Relaxed structures from a DFT study of MgCp2 adsorbed on β-Si3N4(0001) with 6.0 F and 6.0 NH per nm²

They can include metastable forms and reference structures, such as a clean host or a free molecule. Learned potentials proposed many of the starting structures, and made any amorphous part.

A slab (C10F9H37MgN60Si45), relaxed in r2SCAN+rVV10 with the first 60 atoms held:
162
Lattice="13.1581 0 0 -6.5791 11.3953 0 0 0 29" pbc="T T F"
H 10.907 0.976 5
H 6.859 1.361 5
H 1.971 1.461 5
H 4.328 4.775 5
H 0.28 5.159 5
H 8.55 5.26 5
H -2.251 8.573 5
H 6.859 8.957 5
H 1.971 9.058 5
H 4.546 1.866 5.36
H -0.657 2.727 5.36
H 9.268 3.005 5.359
H -2.033 5.664 5.36
H 5.922 6.525 5.36
H 2.689 6.803 5.359
H 4.546 9.463 5.36
H -0.657 10.323 5.36
H -3.89 10.602 5.359
N 8.772 0 6.197
Si 10.487 0.212 6.197
Si 7.731 1.379 6.197
Si 1.52 2.207 6.197
N -0.203 2.392 6.197
N 4.609 2.426 6.197
N 8.752 2.779 6.197
N 2.193 3.798 6.197
Si 3.908 4.011 6.197
Si 1.152 5.177 6.197
Si 8.099 6.006 6.197
N -1.97 6.225 6.197
N 6.376 6.191 6.197
N 2.173 6.577 6.197
N -4.386 7.597 6.197
Si -2.672 7.809 6.197
Si 7.731 8.975 6.197
Si 1.52 9.804 6.197
N -0.203 9.989 6.197
N 4.609 10.023 6.197
N -4.406 10.375 6.197
N 4.386 0 7.649
N 10.985 1.02 7.649
N 1.97 1.372 7.649
N 6.782 1.406 7.649
Si 5.059 1.591 7.649
Si -1.152 2.42 7.649
Si 9.251 3.586 7.649
N -2.193 3.799 7.649
N 4.406 4.818 7.649
N 0.203 5.205 7.649
N 8.549 5.171 7.649
Si -1.52 5.389 7.649
Si 5.427 6.218 7.649
Si 2.672 7.384 7.649
N 4.386 7.597 7.649
N -2.173 8.617 7.649
N 1.97 8.969 7.649
N 6.782 9.003 7.649
Si 5.059 9.188 7.649
Si -1.152 10.017 7.649
Si -3.908 11.183 7.649
N 8.771 0.001 9.104
Si 10.488 0.202 9.092
Si 7.737 1.386 9.093
Si 1.511 2.211 9.093
N -0.218 2.387 9.103
N 4.622 2.415 9.106
N 8.752 2.795 9.104
N 2.193 3.799 9.103
Si 3.91 4 9.094
Si 1.16 5.184 9.092
Si 8.088 6.01 9.092
N -1.959 6.215 9.102
N 6.36 6.184 9.105
N 2.176 6.592 9.104
N -4.386 7.597 9.104
Si -2.67 7.8 9.092
Si 7.738 8.982 9.093
Si 1.51 9.808 9.091
N -0.219 9.983 9.107
N 4.622 10.013 9.104
N -4.403 10.391 9.107
N 10.949 1.028 10.535
N 1.994 1.402 10.539
N 6.792 1.372 10.539
N 4.372 4.824 10.538
N 0.212 5.172 10.535
N 8.572 5.198 10.537
N -2.21 8.624 10.538
N 2.002 8.997 10.531
N 6.792 8.961 10.536
Si 5.074 1.589 10.576
Si -1.166 2.407 10.566
Si 9.242 3.603 10.569
Si -1.504 5.383 10.565
Si 5.417 6.203 10.572
Si 2.665 7.4 10.57
Si 5.076 9.184 10.571
Si -1.161 10.001 10.575
Si -3.916 11.2 10.576
N 10.962 3.797 10.665
N 4.386 7.595 10.675
N -2.192 11.394 10.678
N -0.149 2.363 11.94
N 8.689 2.746 11.945
N 6.437 6.15 11.948
N -1.976 6.287 11.939
N 2.103 6.548 11.946
N -0.134 9.935 11.948
N 4.616 10.098 11.945
N -4.479 10.347 11.949
Si 10.467 0.23 11.98
Si 7.729 1.352 11.981
Si 1.537 2.226 11.98
N 4.603 2.496 11.952
Si 3.882 4.028 11.984
Si 1.144 5.153 11.982
Si 8.123 6.017 11.982
Si -2.695 7.816 11.976
Si 7.726 8.951 11.982
Si 1.554 9.815 11.975
N 8.774 0.001 12.133
N 2.189 3.804 12.132
N -4.388 7.599 12.135
H 4.572 1.961 12.814
H -0.616 2.586 12.811
H 9.131 3.029 12.81
H -1.947 5.764 12.805
H 5.969 6.383 12.815
H 2.556 6.819 12.81
H 4.643 9.576 12.812
H -0.597 10.132 12.828
H -4.147 10.715 12.835
F 2.07 8.996 13.243
F 10.923 1.072 13.256
F 6.778 1.334 13.26
F 2.011 1.409 13.258
F 4.341 4.876 13.253
F 0.183 5.137 13.255
F 8.623 5.2 13.257
F -2.209 8.624 13.259
F 6.774 8.929 13.262
H -2.099 11.218 13.662
H 0.123 8.016 14.682
C -2.387 11.309 14.701
H -3.93 9.704 14.944
H 5.456 1.606 15.417
C -3.366 10.524 15.366
C 4.697 0.866 15.622
H 1.635 10.023 15.642
C 0.108 8.397 15.693
C 0.904 9.456 16.2
Mg -1.315 10.116 16.357
H -1.41 7.1 16.686
C -3.458 10.989 16.7
C -0.702 7.913 16.751
C 4.038 0.662 16.86
H -4.116 10.596 17.461
C 0.586 9.625 17.573
H 4.2 1.23 17.764
C -0.406 8.669 17.913
H 1.035 10.341 18.245
H -0.843 8.527 18.891

A slab (C10F9H37MgN60Si45), relaxed in r2SCAN+rVV10 with the first 60 atoms held:
162
Lattice="13.1581 0 0 -6.5791 11.3953 0 0 0 29" pbc="T T F"
H 10.907 0.976 5
H 6.859 1.361 5
H 1.971 1.461 5
H 4.328 4.775 5
H 0.28 5.159 5
H 8.55 5.26 5
H -2.251 8.573 5
H 6.859 8.957 5
H 1.971 9.058 5
H 4.546 1.866 5.36
H -0.657 2.727 5.36
H 9.268 3.005 5.359
H -2.033 5.664 5.36
H 5.922 6.525 5.36
H 2.689 6.803 5.359
H 4.546 9.463 5.36
H -0.657 10.323 5.36
H -3.89 10.602 5.359
N 8.772 0 6.197
Si 10.487 0.212 6.197
Si 7.731 1.379 6.197
Si 1.52 2.207 6.197
N -0.203 2.392 6.197
N 4.609 2.426 6.197
N 8.752 2.779 6.197
N 2.193 3.798 6.197
Si 3.908 4.011 6.197
Si 1.152 5.177 6.197
Si 8.099 6.006 6.197
N -1.97 6.225 6.197
N 6.376 6.191 6.197
N 2.173 6.577 6.197
N -4.386 7.597 6.197
Si -2.672 7.809 6.197
Si 7.731 8.975 6.197
Si 1.52 9.804 6.197
N -0.203 9.989 6.197
N 4.609 10.023 6.197
N -4.406 10.375 6.197
N 4.386 0 7.649
N 10.985 1.02 7.649
N 1.97 1.372 7.649
N 6.782 1.406 7.649
Si 5.059 1.591 7.649
Si -1.152 2.42 7.649
Si 9.251 3.586 7.649
N -2.193 3.799 7.649
N 4.406 4.818 7.649
N 0.203 5.205 7.649
N 8.549 5.171 7.649
Si -1.52 5.389 7.649
Si 5.427 6.218 7.649
Si 2.672 7.384 7.649
N 4.386 7.597 7.649
N -2.173 8.617 7.649
N 1.97 8.969 7.649
N 6.782 9.003 7.649
Si 5.059 9.188 7.649
Si -1.152 10.017 7.649
Si -3.908 11.183 7.649
N 8.772 0 9.103
Si 10.488 0.203 9.091
Si 7.738 1.386 9.093
Si 1.51 2.212 9.091
N -0.219 2.387 9.106
N 4.621 2.416 9.104
N 8.756 2.794 9.106
N 2.192 3.799 9.103
Si 3.909 4.001 9.092
Si 1.159 5.184 9.092
Si 8.089 6.01 9.093
N -1.957 6.213 9.106
N 6.361 6.186 9.103
N 2.175 6.593 9.104
N -4.386 7.597 9.103
Si -2.669 7.798 9.093
Si 7.739 8.982 9.092
Si 1.509 9.808 9.092
N -0.219 9.984 9.105
N 4.621 10.014 9.103
N -4.403 10.391 9.104
N 10.947 1.029 10.534
N 2 1.4 10.532
N 6.791 1.368 10.536
N 4.371 4.828 10.535
N 0.213 5.171 10.537
N 8.575 5.199 10.537
N -2.209 8.624 10.537
N 1.994 8.996 10.536
N 6.792 8.97 10.535
Si 5.075 1.588 10.57
Si -1.16 2.405 10.574
Si 9.244 3.603 10.573
Si -1.504 5.389 10.576
Si 5.416 6.207 10.568
Si 2.665 7.402 10.569
Si 5.077 9.185 10.568
Si -1.164 10.002 10.572
Si -3.915 11.198 10.572
N 4.385 -0.001 10.675
N -2.191 3.798 10.679
N 4.385 7.598 10.668
N -0.135 2.338 11.948
N 4.615 2.502 11.945
N 8.683 2.748 11.946
N 6.435 6.157 11.942
N 2.11 6.546 11.944
N -0.143 9.946 11.947
N 4.609 10.095 11.942
N -4.478 10.346 11.948
Si 10.458 0.226 11.973
Si 7.725 1.354 11.981
Si 1.555 2.22 11.976
Si 3.889 4.031 11.98
Si 1.151 5.153 11.978
Si 8.121 6.02 11.981
N -1.97 6.298 11.952
Si -2.696 7.827 11.984
Si 7.724 8.948 11.983
Si 1.543 9.814 11.981
N 8.767 0 12.13
N 2.195 3.802 12.13
N -4.388 7.6 12.132
H 4.638 1.978 12.811
H -0.596 2.565 12.822
H 9.054 3.09 12.825
H -1.978 5.771 12.819
H 5.97 6.392 12.81
H 2.553 6.828 12.81
H 4.638 9.573 12.81
H -0.613 10.171 12.816
H -4.026 10.616 12.813
F 2.076 1.406 13.244
F 10.92 1.057 13.251
F 6.775 1.334 13.262
F 4.344 4.872 13.255
F 0.198 5.131 13.255
F 8.606 5.199 13.253
F -2.238 8.677 13.252
F 6.759 8.925 13.251
F 2.045 8.999 13.257
H -2.085 3.696 13.76
H 0.071 0.231 14.358
C 10.885 3.708 14.825
H 9.082 2.394 15.04
C -0.032 0.406 15.418
C 9.828 3.033 15.492
H -0.67 5.052 15.596
C -1.533 4.434 15.793
H 1.664 1.783 15.866
H 4.773 10.559 15.955
C 0.806 1.227 16.215
Mg 11.829 2.145 16.262
C 5.555 11.239 16.261
C 9.918 3.342 16.87
C -2.128 4.202 17.056
C 12.362 0.312 17.58
C 0.334 1.169 17.552
H 9.252 2.986 17.642
H -1.799 4.618 17.997
H 0.766 1.679 18.401
H 11.784 0.053 18.456
